Computed values

r2SCAN+U run on Al₄Cr₂O₉ (P3̄c1, #165) finished: electron effective mass in the ab plane = 29 m₀, m_e* along c = 7.0 m₀
r2SCAN meta-GGA run on NaHg(SO₄)F (C2/c, #15) finished: effective mass of electrons at an angle of 9° to the normal of the ab plane = 0.58 m₀, electron effective mass along b = 0.69 m₀, electron effective mass m_e* at 9° from a = 0.85 m₀
r2SCAN+U run on Mg₇NiO₈ (P4/mmm, #123) finished: electron effective mass in the ab plane = 2.1 m₀
r2SCAN+rVV10 run on RbBa4P3O (I4/mcm) finished: electron effective mass in the ab plane = 0.84 m₀, m_e* along c = 3.9 m₀
r2SCAN+U run on Ba₃Sr₅Mo₈O₂₄ (P222, #16) finished: electron effective mass along a = 0.48 m₀, m_e* along c = 9.7 m₀, electron effective mass along b = 13 m₀
r2SCAN+U run on MgCo₂V₂O₈ (C2/m, #12) finished: m_e* (22° from [101]) = 5.6 m₀, m_e* (12° from [101̄]) = 10 m₀, electron effective mass along b = 11 m₀
r2SCAN+rVV10 run on LaIn₂GaBr₆ (R3, #146) finished: electron effective mass in the ab plane = 4.6 m₀, m_e* along c = 1.5 m₀
r2SCAN meta-GGA run on GdZnSbO (P4/nmm, #129) finished: electron effective mass in the ab plane = 0.28 m₀, m_e* along c = 2.3 m₀
r2SCAN meta-GGA run on Ag₄SF (P1̄, #2) finished: m_e* (18° from [111̄]) = 0.25 m₀, m_e* (12° from [11̄0]) = 0.42 m₀, m_e* (12° from [011]) = 1.4 m₀
r2SCAN+rVV10 run on Sr₂SnSe₂S₂ (P2₁/m, #11) finished: m_e* along c = 0.26 m₀, electron effective mass along b = 0.50 m₀, electron effective mass perpendicular to the bc plane = 3.0 m₀
r2SCAN meta-GGA run on ZnO (I4/m, #87) finished: electron effective mass in the ab plane = 0.27 m₀, m_e* along c = 0.28 m₀ [observed: ZnO (P63mc): electron mass 0.28 m_e (single crystal, in the basal plane, bare mass, magnetic field parallel to c, cyclotron resonance); ZnO (wurtzite, P63mc): electron mass 0.28 m_e (along c, 300 K)]
r2SCAN+U run on HfVO₄ (I4₁md, #109) finished: electron effective mass in the ab plane = 2.8 m₀, m_e* along c = 7.6 m₀
r2SCAN+rVV10 run on AlCl₃ (R3̄, #148) finished: electron effective mass in the ab plane = 1.4 m₀, m_e* along c = 1.4 m₀
r2SCAN meta-GGA run on Ca₂AlSbO₆ (P2₁/c, #14) finished: electron effective mass along b = 0.48 m₀, conduction-band effective mass normal to the (001) plane = 0.55 m₀, electron effective mass along a = 0.58 m₀
r2SCAN+rVV10 run on C₇H₈BrNO (P1̄, #2) finished: electron effective mass at 7° from the b axis = 2.5 m₀, effective electron mass at 18° to the a* axis = 4.0 m₀, m_e* (21° from [101]) = 4.2 m₀
r2SCAN+rVV10 run on Ba₂PrPaS₆ (P2₁/c, #14) finished: electron effective mass m_e* at 7° from a = 45 m₀
r2SCAN+rVV10 run on C14H12N4O5 (P-1) finished: electron effective mass at 13° from the b axis = 20 m₀, effective electron mass at 19° to the a* axis = 37 m₀
r2SCAN meta-GGA run on CsK₂LaV₂O₈ (P2₁/m, #11) finished: electron effective mass along b = 12 m₀, conduction-band effective mass normal to the (001) plane = 14 m₀
r2SCAN+rVV10 run on CaSn₂Se₃ (Immm, #71) finished: electron effective mass along b = 0.087 m₀, m_e* along c = 0.43 m₀, electron effective mass along a = 0.60 m₀
r2SCAN+U run on CrVO₄ (Imma, #74) finished: electron effective mass along a = 1.2 m₀, m_e* along c = 1.3 m₀, electron effective mass along b = 24 m₀
r2SCAN+rVV10 run on Ca4HgCl8 (C2/m) finished: electron effective mass along b = 0.61 m₀, m_e* (3° from [101̄]) = 3.1 m₀, effective mass of electrons at an angle of 23° to the normal of the ab plane = 5.4 m₀
r2SCAN meta-GGA run on LiBeP (P4/nmm, #129) finished: electron effective mass in the ab plane = 0.24 m₀, m_e* along c = 1.4 m₀
r2SCAN meta-GGA run on CaPbCu₂F₈ (I4̄, #82) finished: electron effective mass in the ab plane = 30 m₀, m_e* along c = 15 m₀
r2SCAN+U run on MgCoO3 (Pnma) finished: electron effective mass along b = 0.95 m₀, m_e* along c = 1.2 m₀, electron effective mass along a = 1.4 m₀
r2SCAN+rVV10 run on BaMg2Bi2 (P-3m1) finished: electron effective mass in the ab plane = 0.24 m₀, m_e* along c = 1.7 m₀
r2SCAN+rVV10 run on Cs2TiTe2Se (P-1) finished: electron effective mass m_e* at 7° from a = 24 m₀
r2SCAN meta-GGA run on PrSc3S6 (P21/m) finished: electron effective mass along b = 0.46 m₀, m_e* (4° from [101]) = 1.0 m₀, m_e* (3° from [101̄]) = 1.6 m₀
r2SCAN+rVV10 run on InPu₂Cl₆ (P3̄1m, #162) finished: electron effective mass in the ab plane = 21 m₀
r2SCAN+U run on Cd₂MnSbO₆ (C2/m, #12) finished: electron effective mass along b = 0.99 m₀, effective electron mass at 9° to the a* axis = 26 m₀
r2SCAN+rVV10 run on Cs(NH₃)OH (P2₁/c, #14) finished: electron effective mass m_e* at 4° from c = 0.38 m₀, effective electron mass at 4° to the a* axis = 0.44 m₀, electron effective mass along b = 0.45 m₀
r2SCAN+U run on Mg₂Cr₂O₇ (P1̄, #2) finished: electron effective mass at 7° from the b axis = 3.0 m₀, effective electron mass at 7° to the a* axis = 5.2 m₀, electron effective mass m_e* at 10° from c = 10 m₀
r2SCAN meta-GGA run on LiLa₂AgO₂S₂ (P4̄m2, #115) finished: electron effective mass in the ab plane = 0.42 m₀, m_e* along c = 0.61 m₀